Simulation summary

PET-MAD-S 1.6+D3(BJ) (machine-learned potential) predicts that GeH3BrClF in Pnma has a formation energy of -0.44 eV per atom.